formula & space group & case & functional & remark & E_surf [J m-2] \\
\hline
tetragonal Fr4OCl2 (100) & I4/mmm, no. 139 & 5.8 Å film & PET-MAD-S 1.6 (machine-learned potential) & - & 0.1 \\
monoclinic Sr2N2Cl (010) & C2/c, no. 15 & 8.1 Å film & LDA & doubtful: it includes the strain energy of another functional's geometry & 0.9 \\
Pd2Bi & P-62m & (10-10) surface, 13.3 Å film & HSE06 & doubtful: it includes the strain energy of another functional's geometry & 0.8 \\
cubic IrK2Br6 (111) & - & 5.9 Å film & LDA & doubtful: it includes the strain energy of another functional's geometry & 0.2 \\
tetragonal ZrNi2Ge2 (100) & P4/nmm, no. 129 & 5.7 Å film & r2SCAN & - & 1.6 \\
orthorhombic TiW2HfO8 (001) & Immm, no. 71 & 10.3 Å film & PBEsol & doubtful: this method may have relaxed the cell to another structure than the given one & 1.2 \\
cubic InNiPtHf (110) & F-43m, no. 216 & 9.0 Å film & MACE-MPA-0 (machine-learned potential) & - & 1.2 \\
C14 Laves phase ScTc2 & P63/mmc & (10-10) surface, 4.5 Å film & r2SCAN & - & 2.4 \\
Hf2CuGe2 & C2/m & (001) surface, 8.6 Å film & LDA & doubtful: it includes the strain energy of another functional's geometry & 2.1 \\
orthorhombic IrYSi (010) & Pnma, no. 62 & 4.2 Å film & HSEsol & doubtful: it includes the strain energy of another functional's geometry & 1.8 \\
L12 Al3Ti (111) & - & 9.1 Å film & PBEsol & - & 1.2 \\
Fe4CoPt2Ni & P4mm & (110) surface, 9.4 Å film & r2SCAN & - & 2.3 \\
monoclinic La3NOS2 (110) & C2/m, no. 12 & 7.8 Å film & MACE-MPA-0 (machine-learned potential) & - & 1.0 \\
cubic CoFeTaTi (110) & F-43m, no. 216 & 8.4 Å film & PBEsol & - & 2.3 \\
tetragonal NbY4N5 (110) & I4, no. 79 & 15.8 Å film & r2SCAN+SOC & doubtful: it includes the strain energy of another functional's geometry & 1.8 \\
tetragonal ZrHf3C4 (110) & P4/mmm, no. 123 & 11.6 Å film & HISS & doubtful: it includes the strain energy of another functional's geometry & 1.9 \\